Simulation summary

r²SCAN run on NaAuH2S2 [Pm, monoclinic], fixed NaAgH2S2 cell finished: calculated minimum direct band gap = 1.264 eV
LDA run on CdBH5 [C2/c], -0.5% biaxial strain in the (001) plane finished: calculated minimum direct band gap = 2.097 eV
HSE run on Si3C4 [C2/m, monoclinic], sheared by +3% between the [100] and [010] axes finished: calculated minimum direct band gap = 2.346 eV, hole eff. mass (directional harmonic avg.) = 0.444 m₀, E(ε) − E(0) = 6.045 meV atom⁻¹, τ = 6.587 GPa
HSE run on PbSn4S5 [C2/m, monoclinic], fixed PbSn4Se5 cell finished: calculated minimum direct band gap = 0.386 eV
B1WC run on Cd2Pb2SSe2Te [Amm2, orthorhombic] finished: calculated minimum direct band gap = 1.740 eV
HSE12 run on PtGeS [Pca21, orthorhombic] finished: calculated minimum direct band gap = 2.183 eV
HSE06+D3 run on SbAs3Se6 [P21/m] finished: calculated minimum direct band gap = 1.145 eV
HSE06@PBE run on RbGaHf2O6 [P4/mmm], at 7.5 GPa finished: calculated minimum direct band gap = 3.434 eV
MS0 run on In3B2As5 [Imm2, orthorhombic] finished: calculated minimum direct band gap = 0.201 eV
HISS run on C26H17F2NO4 [P-1, triclinic], at 4 GPa finished: calculated minimum direct band gap = 3.808 eV
HSE run on Cs4Pb4I3Cl9 [Pm], +2% biaxial strain in the (100) plane finished: calculated minimum direct band gap = 3.539 eV, hole eff. mass (directional harmonic avg.) = 1.738 m₀
HSE run on InGa2Al3P6 [R3, rhombohedral] finished: calculated minimum direct band gap = 2.517 eV
GGA-PBEsol run on KSbF4 [C2, monoclinic] finished: calculated minimum direct band gap = 4.346 eV
r²SCAN run on Ba5BiSbO2 [Cm] finished: calculated minimum direct band gap = 1.342 eV
LDA run on CsCdIrCl6 [P312, trigonal] finished: calculated minimum direct band gap = 2.192 eV
HSE run on Hg2Zn5S7 [I-4m2, tetragonal] finished: calculated minimum direct band gap = 1.737 eV, hole eff. mass (directional harmonic avg.) = 0.504 m₀